Task: estimate the Boltzmann equation in r2SCAN result for NaInBiSb3 (Pnma) (temperature: 300).
Answer: mean lattice thermal conductivity at 300 K by the Boltzmann equation in r2SCAN 0.65 W/(m K), lattice thermal conductivity in its worst direction at 300 K by the Boltzmann equation in r2SCAN 0.32 W/(m K), ratio of the best direction's lattice thermal conductivity to the worst's at 300 K by the Boltzmann equation in r2SCAN 4.15, mean width of the phonons, as a share of their frequency, at 300 K by the Boltzmann equation in r2SCAN 5.56 % and share of the lattice thermal conductivity that is tunnelling between modes at 300 K by the Boltzmann equation in r2SCAN 15.20 %

Q: What does r2SCAN give for the (101) surface of ZnSi2PN5 (P21) (remark: perhaps lowered by a distortion)?
A: The surface energy is 1.52 J/m².

Task: estimate the r2SCAN result for BeSiP2 (C222) (temperature: 300).
Answer: lattice thermal conductivity along c at 300 K by the Boltzmann equation in r2SCAN 119.28 W/(m K)

Task: estimate the r2SCAN+rVV10 result for B6 Be3 O15 Y2 (Cc).
Answer: net moment 0.00 μB per atom

Task: estimate the r2SCAN result for the bismuth scandium oxide BiScO3 (Pna2_1).
Answer: net moment 0.00 μB per atom

Task: estimate the G0W0 with spin-orbit coupling result for HfO2 (Pbcn).
Answer: computed band gap 7.00 eV
Measurements on HfO2 (monoclinic, P21/c) find a band gap of 5.7 eV.

Q: What does HSE06 give for Au1 Cs2 O4 P1 (C2/m)?
A: The computed least direct gap is 3.08 eV.

Q: What does r2SCAN+U give for Cr12 Cs5 Ni8 O48 Tl3 (R3) (temperature: 300)?
A: The share of the heat-carrying phonons' scattering that is by four-phonon collisions at 300 K by the Boltzmann equation in r2SCAN+U is 23.8 % and the free path beyond which half of the heat is carried at 300 K by the Boltzmann equation in r2SCAN+U is 27.5 nm.

Task: estimate the r2SCAN result for the magnesium platinum oxide Mg2Pt3O8 (P6_3mc).
Answer: shear modulus 61 GPa and Young's modulus 161 GPa

Task: estimate the Boltzmann equation in r2SCAN+U result for Cr3 O28 Sb4 Tm9 (P2) (temperature: 300).
Answer: mean width of the phonons, as a share of their frequency, in r2SCAN+U at 300 K 4.5 % and share of the lattice thermal conductivity that is tunnelling between modes at 300 K by the Boltzmann equation in r2SCAN+U 44.50 %

Task: estimate the strained cells' levels (r2SCAN, without spin-orbit coupling) result for Cu2 Ge1 Mg1 Te4 (I-42m).
Answer: holes' deformation potential 1.6 eV

Q: What does PBEsol give for As4 Se1 Th5 (I4/m)?
A: The volume is 26.1 Å³ per atom.

Q: What does r2SCAN+rVV10 give for the barium tin sulfide BaSn5S6 (Pmn2_1)?
A: The shear modulus is 19 GPa and the Young's modulus is 47 GPa.

Q: What does r2SCAN give for the strontium iridium oxide Sr4Ir6O19 (I23)?
A: The energy of formation is -1.56 eV per atom.

Task: estimate the r2SCAN+U+rVV10 result for B1 Cu1 F5 (C2/c).
Answer: computed least direct gap 3.46 eV

Task: estimate the r2SCAN+rVV10 result for Ba2 K1 O1 P1 Sr1 Te1 (Imm2).
Answer: energy of formation -1.83 eV per atom